Calculated properties

[DFT (LDA)] polar orthorhombic (Pca21) ZrO2 with Ca on 3.12% of the cation sites and compensating vacancies on 1.56% of the O sites, (111)-oriented film at +1% biaxial strain, single Zr31CaO63 special quasirandom structure (remark: not checked against measurements): calculated band gap Eg (counting any defect levels) = 3.5 eV
[r2SCAN-D4/SMD//B3LYP-D4] scission of the Si-N bond of Si(NH2)2(OH)-NHSiH3 (a Si3N4 model cluster) by H2F3⁻ in aqueous solution, microsolvated by 3 extra waters, 1 mol/L etchant, associative route (remark: this method missed its lab check): relative free energy ΔG of the adduct INT3 at 25 °C with the separated reactants as reference = -83.8 kJ mol⁻¹, Gibbs free energy of the fourth intermediate (adduct) relative to the separated reactants at 25 °C = -47.9 kJ mol⁻¹, ΔG(TS5) vs. separated reactants (H transfer, 25 °C) = -48.5 kJ mol⁻¹, ΔG(INT5, adduct) at 25 °C relative to separated reactants = -48.2 kJ mol⁻¹, Gibbs free energy of TS6 (Si-N bond cleavage) relative to the separated reactants at 25 °C = -41.3 kJ mol⁻¹, product-complex free energy at 25 °C, referenced to the free reactants = -81.7 kJ mol⁻¹
[r2SCAN with semicore states] amorphous InGaZnO4 (a-InGaZnO4), O atom (bonded to 2 In, 1 Ga and 1 Zn at 1.95 to 2.27 Å), pristine structure from quench run 6 (remark: such values missed their lab check; a learned potential made the glass): ¹⁷O QCC (C_Q) = 1.53 MHz
[ωB97M-V//r2SCAN+rVV10] H2O2 on a free-standing WSe2 monolayer, undissociated, 0.66 molecules/nm² (remark: not checked against measurements): ΔE_ads (negative means binding) = -0.22 eV
[rev-vdW-DF2//r2SCAN+rVV10] bare W(110) slab, reaction SiMe3(OMe) → C4H11OSi* + H* (by C-H scission; SiMe3(OMe) = methoxytrimethylsilane), A = 1.13 nm² per cell (remark: r2SCAN+rVV10 missed its lab check on barriers): activation barrier relative to the adsorbed state = 0.35 eV, transition-state level, with the zero of energy at the separated reactants = -0.48 eV
[r2SCAN on r2SCAN+rVV10 geometries] gaseous isobutane, C atom (bonded to 3 H and C; one of 3 alike), free molecule: ground-state QTAIM charge of C = -0.07 e, Bader charge on core-ionised C, counting the hole's positive charge = -1.10 e
[HSE06 on r2SCAN+rVV10 geometries] 2H-WSe2 (P63/mmc) with a substitutional Nb_W density of 6.7×10²⁰ cm⁻³ (4.17% of the W sublattice), layered bulk crystal, periodic neutral dopants, pristine r2SCAN+rVV10 cell, no SOC (remark: not checked against measurements): Fermi level position below the VBM in a rigid-band model of the undoped host with the same number of holes = 0.295 eV, Fermi-level density of states N(EF) for the same number of holes in rigid host bands = 5.2e+21 per eV per cm³
[DFT-PBEsol] Cu diffusion in fcc Al along the Σ3 (111) symmetric tilt grain boundary with tilt axis [1-10] (remark: the same calculation in r2SCAN missed its lab check): segregation energy relative to the most stable site in bulk Al (negative = favourable) = 0.01 eV